According to LDA, the (100) surface of Co2NiSi6 (I4/mmm) (5.6 Å film) (remark: doubtful: it includes the strain energy of another functional's geometry) has a specific surface energy of 2.02 J/m². According to r²SCAN+rVV10, Mg2Ti3O8 (P6_3mc, #186) has a calculated widest gap in the density of states around EF of 3.189 eV and a calculated electronic gap between occupied and empty levels of 3.189 eV. According to PBE, a nanosheet of Hf3Se5S has an ionisation energy of 5.66 eV. According to PBE, the neutral point defect V_Co in CoSn2 (I4/mcm, #140) (24-atom host supercell, Sn-rich regime) has an energy of formation of 0.31 eV.